Task: estimate the DFT-r2SCAN result for Ca2Zn4SnGe3 (P-4m2).
Answer: unscreened free-carrier plasma energy ħω_p 4.27 eV, smallest principal value of unscreened ħω_p 1.24 eV, first (lowest) plasmon energy 13.61 eV, opaque-surface solar absorptance α_sol 43 %, VLT (10 nm film) 19 % and width of the hyperbolic region 0.93 eV

Task: estimate the DFT-r2SCAN result for Ba3NaNd3O20Si6 (Ama2).
Answer: rigidity modulus 44.1 GPa, E 114 GPa, Poisson's ratio σ 0.29, crystal density 4.47 g/cm3, B 91.9 GPa and universal anisotropy 0.06

Task: estimate the DFT-r2SCAN result for NaGdRhH6 (F-43m).
Answer: net magnetic moment μ 0.00 μB/atom

Q: What does DFT-r2SCAN give for TiV2Au (Ama2)?
A: The TCW is -976 K.

Q: What does DFT-r2SCAN give for As2CeRh2 (P4/nmm)?
A: The 5d-projected electron count per Ce site in the occupied bands is 2.2, the occupied Ce 5d band center relative to the Fermi level is -2.82 eV, the 4f-projected electron count per Ce site in the occupied bands is 1.2, the occupied Ce 4f band center relative to the Fermi level is -0.51 eV, the 4d-projected electron count per Rh site in the occupied bands is 8.3 and the occupied Rh 4d band center relative to the Fermi level is -3.01 eV.

Task: estimate the DFT-r2SCAN result for Fe4VY (F-43m).
Answer: CIELAB lightness 83, a* 1, b* value 6 and C*ab 6

Q: What does DFT-r2SCAN give for C3W2Y2 (C2/m)?
A: The Y 4d contribution to N(EF) in states per eV per Y atom is 0.23, the W 5d contribution to N(EF) in states per eV per W atom is 0.33 and the C 2p contribution to N(EF) in states per eV per C atom is 0.073.

Task: estimate the DFT-r2SCAN result for AlCaZn (Pnma).
Answer: ωp 3.84 eV, r.m.s. Fermi speed 5.12 ×10⁵ m/s, ρ0λ product 18.6 ×10⁻¹⁶ Ω m², minimum plasma energy ħω_p 3.07 eV, maximum Drude plasma frequency 4.80 eV and resistivity scaling figure of merit ρλ for the best axis 12.4 ×10⁻¹⁶ Ω m²

Q: What does DFT-r2SCAN give for GaSn2Ti5 (I4/mcm)?
A: The atomic volume is 17.9 Å³/atom.

Q: What does DFT-r2SCAN give for Ga2NiRh3 (P-3m1)?
A: The rigidity modulus is 94.3 GPa, the E is 247 GPa, the Poisson's ratio σ is 0.31, the crystal density is 10.7 g/cm3, the B is 218 GPa and the universal anisotropy is 0.44.

Q: What does DFT-r2SCAN give for K2TiSi3O9 (R3)?
A: The ⟨V_Bader⟩(K) is 20.6 Å3, the ⟨V_Bader⟩(Ti) is 6.8 Å3, the ⟨V_Bader⟩(Si) is 2.8 Å3 and the ⟨V_Bader⟩(O) is 16.8 Å3.

Task: estimate the DFT-r2SCAN result for GeInSr (C2/m).
Answer: rigidity modulus 23.9 GPa, E 60.7 GPa, Poisson's ratio σ 0.27, crystal density 5.60 g/cm3, B 43.0 GPa and universal anisotropy 0.71

Task: estimate the r2SCAN+rVV10 result for S4Te2Tl (C2).
Answer: energy above the ground-state hull 70 meV per atom, energy of cohesion 2.86 eV atom⁻¹, crystal density 4.81 g/cm3 and formation energy E_f calculated with spin–orbit coupling (SOC) -0.023 eV atom⁻¹

Task: estimate the DFT-r2SCAN result for F15LaZr3 (R3m).
Answer: E_f -4.12 eV atom⁻¹

Q: What does DFT-r2SCAN give for O6SrTeV (P-31c)?
A: The TCW is -39 K.

Task: estimate the DFT-r2SCAN result for Au3GaGe4Sr2 (P-4m2).
Answer: average interband ε₂ between 800 and 2500 nm 32